With r2SCAN, we obtain for Hf2CN (C2/m) (at 3 GPa) a first-shell C bond distance (max.) of 2.288 Å and a (V − V0)/V0 of -1.080 %.
With r2SCAN, we obtain for Si4CSn3 (Cm) (P = 1.5 GPa) a first-shell C bond distance (max.) of 2.191 Å and a (V − V0)/V0 of -1.960 %.
Calculations on Ti6C3S2 (C2/m) ((100) biaxial strain, ε = -2%) with r2SCAN yield a first-shell C bond distance (max.) of 2.171 Å and a strain along the (100) plane normal of 1.422 %.
Calculations on C14H10N2 (P21/c) (P = 0.5 GPa) with r²SCAN+D3(BJ) yield a first-shell C bond distance (max.) of 1.435 Å and a (V − V0)/V0 of -3.287 %.
With HSE06+D3, we obtain for C20H14S2 (P21/c) (P = 4 GPa) a first-shell C bond distance (max.) of 1.475 Å and a (V − V0)/V0 of -17.42 %.
With HSE06+D3, we obtain for C4H5N3O2 (P1) a first-shell C bond distance (max.) of 1.412 Å.
Calculations on carbon ditelluride (CTe2) (Cmce) (P = 6 GPa) with r²SCAN+D3(BJ) yield a first-shell C bond distance (max.) of 1.929 Å and a (V − V0)/V0 of -32.53 %.
Calculations on CBr2Se4 (Pna21) (uniaxial strain ∥ [010]: +1.5%) with HSE06+D3 yield a first-shell C bond distance (max.) of 1.849 Å and an average transverse strain of -0.457 %.
With HSE06+D3, we obtain for C6H14N2 (P21/c) ((001) biaxial strain, ε = +1.5%) a first-shell C bond distance (max.) of 1.105 Å.
Calculations on C4H6N6O3 (C2/c) (at 2 GPa) with HSE06+D3 yield a first-shell C bond distance (max.) of 1.463 Å and a (V − V0)/V0 of -10.54 %.
Calculations on C18H12P4 (P-1) with HSE06+D3 yield a first-shell C bond distance (max.) of 1.445 Å.
With HSE06+D3, we obtain for C4H6Cl10Ge4 (P-1) (uniaxial strain ∥ [010]: -0.5%) a first-shell C bond distance (max.) of 1.097 Å and an average transverse strain of -0.141 %.